- a-SiO2 with 4.1 surface OH sites per nm², band of the Si-O stretch of OH bonded to Si (mixed with the motion of the slab's own bonds; the lower in wavenumber of 2 such; one mode per cell) at the reacting site before the step O-H* + SiCl4 → O-SiCl3* + HCl, simulation cell of 1.5 nm²: rev-vdW-DF2 (remark: not checked against measurements; one small patch, and a learned potential made the glass; less sure, as it couples to atoms that were held) IR intensity per cell with the field normal to the surface 1.5 km/mol